{"formula": "LaCr2Si2", "sg": "I4/mmm", "xc": "DFT (r2SCAN)", "largest atomic moment [μB]": 3.15, "magnetisation [T]": 0.00, "size of the spin polarisation at Fermi level [%]": 0.00, "lead of parallel spins over the best other order [meV per magnetic atom]": -265}
{"formula": "CsPO3", "sg": "P-421c", "xc": "r2SCAN0", "calculated least direct gap [eV]": 8.30, "density [g/cm³]": 3.82, "energy above competing phases [meV/atom]": 18}
{"formula": "MgVSiO4(100) slab", "sg": "Imma", "xc": "r2SCAN+U", "surface energy [J/m2]": 2.0}
{"formula": "LiCaNdF6(01-11) slab", "sg": "P3", "xc": "DFT (r2SCAN)", "surface energy [J/m2]": 0.7}
{"formula": "CrV2O6", "sg": "P42/mnm", "xc": "r2SCAN+U", "bulk modulus [GPa]": 219}
{"formula": "Mg2Ga2O3", "sg": "P-3m1", "xc": "DFT (r2SCAN)", "energy of formation [eV/atom]": -2.1}
{"formula": "Li2ZnGe", "sg": "F-43m", "xc": "DFT (r2SCAN)", "shear modulus [GPa]": 49, "Young's modulus [GPa]": 114}
{"formula": "B2O3", "sg": "Pbcn", "xc": "diffusion Monte Carlo on cohesion (with LDA's fixed nodes, against r2SCAN)", "correction by diffusion Monte Carlo to the cohesive energy [eV per atom]": -0.03}
{"formula": "MnRh3Sb4", "sg": "P21", "xc": "r2SCAN+rVV10", "density [g/cm³]": 9.14, "energy above competing phases [meV/atom]": 80, "cohesive energy [eV/atom]": 4.45, "states at Fermi level [per eV per atom]": 0.46}
{"formula": "Fe2GeO5", "sg": "Pbam", "xc": "hybrid DFT (HSE06)", "largest atomic moment [μB]": 4.03, "magnetisation [T]": 0.00, "lead of parallel spins over the best other order [meV per magnetic atom]": -202}
{"formula": "ordered InTe0.5S2.5", "sg": "P-1", "xc": "r2SCAN+rVV10", "energy of formation [eV/atom]": -0.5}
{"formula": "RbNaCoMnSe3", "sg": "C2/m", "xc": "DFT (r2SCAN)", "largest atomic moment [μB]": 4.15, "magnetisation [T]": 0.00, "lead of parallel spins over the best other order [meV per magnetic atom]": -182}
{"formula": "PdTiO4(110) slab", "sg": "Cmmm", "xc": "DFT (r2SCAN)", "surface energy [J/m2]": 1.4}
{"formula": "NaTaNb2N4", "sg": "Pmma", "case": "(011) surface", "xc": "DFT (r2SCAN)", "surface energy [J/m2]": 1.9}
{"formula": "Ca3SiSe5", "sg": "Pbcm", "xc": "DFT (r2SCAN)", "energy of formation [eV/atom]": -1.7}
{"formula": "Bi2GaSnTe6", "sg": "P-3m1", "xc": "r2SCAN+rVV10", "energy of formation [eV/atom]": -0.3}
{"formula": "MnSnS2", "sg": "P-3m1", "xc": "r2SCAN+rVV10", "largest atomic moment [μB]": 4.32, "magnetisation [T]": 0.00, "size of the spin polarisation at Fermi level [%]": 0.00, "lead of parallel spins over the best other order [meV per magnetic atom]": -33}
{"formula": "Ag2AlBO4", "sg": "P42/nnm", "xc": "DFT (r2SCAN)", "net moment [μB/atom]": 0.0}
{"formula": "Mg3Mo", "sg": "Cmcm", "xc": "DFT (r2SCAN)", "volume [Å³/atom]": 19}
{"formula": "Sn2Sb2Se5", "sg": "P-3m1", "xc": "optB86b-vdW", "density [g/cm³]": 5.96, "energy above competing phases [meV/atom]": 2, "states at Fermi level [per eV per atom]": 0.00}
{"formula": "CsBH4", "sg": "F-43m", "xc": "DFT (r2SCAN)", "density [g/cm³]": 2.48, "energy above competing phases [meV/atom]": -121, "cohesive energy [eV/atom]": 3.16, "measured": "CsBH4 (Fm-3m): density = 2.4 g/cm³"}
{"formula": "VMoO5F", "sg": "P1", "xc": "r2SCAN+rVV10", "energy of formation [eV/atom]": -2.3}
{"formula": "Y2Br3", "sg": "C2/m", "xc": "r2SCAN+rVV10", "volume [Å³/atom]": 29}
{"formula": "Ti4Cd3B6", "sg": "P-6m2", "xc": "a learned potential, on a structure that the potential relaxed and DFT didn't", "volume by a learned potential, on a structure that it relaxed and DFT didn't [Å³ per atom]": 11.84, "formation energy by a learned potential, on a structure that it relaxed and DFT didn't [eV per atom]": -0.738, "energy above rivals by a learned potential, on a structure that it relaxed and DFT didn't [meV per atom]": 2}